DFT results

Formula & Theory & Remark & Result \\
\hline
PtSn4 on ZnTe(110) & r2SCAN with HSE06 band edges & this method failed its lab check & Schottky barrier Φ$_{n}$ 1.17 eV; Schottky barrier Φ$_{p}$ 0.79 eV \\
I4/mmm MoSi2(001) on Fdd2 PtF4(110) & r2SCAN+rVV10 with HSE06 band edges & this method failed a lab check: a barrier's change between two metals on one substrate & Schottky barrier Φ$_{n}$ 2.02 eV; Schottky barrier Φ$_{p}$ 1.28 eV \\
Ir$_{2}$Si/Si(110) metal-semiconductor junction, with F segregated at the interface & r2SCAN with HSE06 band edges & this method failed its lab check & Schottky barrier Φ$_{n}$ 0.71 eV; Schottky barrier Φ$_{p}$ 0.41 eV \\
a-Si$_{0.6}$Mg$_{0.4}$O$_{0.97}$N$_{0.42}$ deposited on GaN & r2SCAN with hybrid band edges & a learned potential made the glass; this method failed a lab check: barrier for electrons & conduction band offset (barrier for electrons) 2.735 eV \\